First-principles data

| crystal | case | method | remark | core-level W 4f7/2 binding-energy shift (relative to W bonded to 4 N in gaseous W(NtBu)2(NMe2)2) [eV] |
|---|---|---|---|---|
| SiO2(101) (α-cristobalite, OSiMe3: 2.4 nm⁻², OH: 2.4 nm⁻²) | W atom (in a molecule with no bond to the surface; bonded to 4 N) of intact adsorbed W(NtBu)2(NMe2)2, surface coverage 0.61 nm⁻² | PBEsol ΔSCF on r2SCAN+rVV10 geometries | not checked against measurements; one of several forms of this termination; less sure for a transition metal in a compound | -0.68 |